Computed values

crystal	symmetry	system	theory	remark	result
amorphous In-Ga-O with In:Ga = 3:1	-	metal with a share of the trapped electrons at an O vacancy (charge 0)	r2SCAN ΔSCF	not checked against measurements; a learned potential made the glass; some sites may ionize in a larger cell	site-averaged Ga 2p CLS (9 Ga sites, site BE minus mean Ga BE in the defect-free film) -0.45 eV; Ga 2p CLS (min. of 9 Ga sites, site BE minus average Ga BE in the defect-free film) -0.91 eV; Ga 2p BE shift vs. the defect-free film's Ga mean (highest of 9 sites occupied by Ga) -0.14 eV; 1σ scatter in ΔEB(Ga 2p) over 9 sites where the atom is Ga 0.24 eV
hexagonal WC (tungsten carbide)	P-6m2, #187	free-standing (0001) nanofilm (thickness 1.85 nm), conduction along [11-20] at 300 K, 13 layers of atoms, each face ending in tungsten	RPBE on rescaled r2SCAN geometries	not checked against measurements	ballistic Landauer conductance per unit width at μ − EF = -0.2 eV 9.98 G₀/nm; ballistic Landauer conductance per unit width at μ − EF = -0.1 eV 9.11 G₀/nm; ballistic Landauer conductance per unit width at μ − EF = +0.1 eV 7.45 G₀/nm; ballistic Landauer conductance per unit width at μ − EF = +0.2 eV 6.82 G₀/nm
the gas-phase dissociative ionization e⁻ + AlMe2(OEt) → AlMe(OEt) + CH3⁺ + 2 e⁻	-	-	ωB97M-V//ωB97X-D3(BJ)	not checked against measurements	minimum energy thermochemically required for the reaction at 0 K 13.36 eV
Cu	Fm-3m	Zr-O pair (Zr on Cu's site and interstitial O), 108-site supercell, 1.97 Å apart, sharing 4 host neighbours, O beside 5 Cu	r²SCAN	not checked against measurements	binding energy (positive for attraction) 1.160 eV
bare Si(100), with buckled dimers (p(2×2))	-	C atom (bonded to 3 H and Si; one of 6 alike) of intact adsorbed SiMe3(NHSiMe3), coverage 0.85 per nm²	r2SCAN ΔSCF on r2SCAN+rVV10 geometries	not checked against measurements; at best metastable, as a reacted form is lower	core-level C 1s binding-energy shift (relative to C bonded to 3 H and Si in gaseous SiMe3(NHSiMe3)) -0.09 eV; initial-state part of the C 1s shift (relative to C bonded to 3 H and Si in gaseous SiMe3(NHSiMe3)) 1.75 eV; final-state (screening) part of the C 1s shift (relative to C bonded to 3 H and Si in gaseous SiMe3(NHSiMe3)) -1.84 eV
interstitial hydrogen in amorphous indium gallium zinc oxide (In:Ga:Zn = 1:1:4)	-	-	HISS	a learned potential made the glass; not checked against measurements; only 11 of 24 sites gave a value; in r2SCAN it would probably ionise first at some sites; a larger cell would probably lower r2SCAN's barrier at most sites	σ over sites of the lowest single-hop barrier for metal-bonded H to hydroxyl, charge -1 0.28 eV
aqueous conversion of [Hf(C2H3O2)(OH)3(H2O)2] (distorted octahedral, singlet, ligand bound by 1 carboxyl O) to [Hf(C2H3O2)(OH)3(H2O)2] (pentagonal bipyramidal, singlet, ligand bound by 2 carboxyl O)	-	ligand, in any protonation state: acetate	PBE0-D3(BJ)/SMD//B3LYP-D4 with no outer waters	not checked against measurements	ΔG⦵ at 25 °C 15.3 kJ/mol
clean germanium-terminated silicon (001) surface, 2×1	-	reaction BH3(g) → BH2* + H* (dissociative adsorption) at the two atoms of one dimer (bare Ge and bare Ge), slab model with a 2.36 nm² lateral cell	r2SCAN+rVV10	this method missed its lab check on barriers	barrier height referenced to the adsorbed state 0.12 eV; ETS − E(separated reactants) -1.39 eV; barrier for the reverse reaction 0.10 eV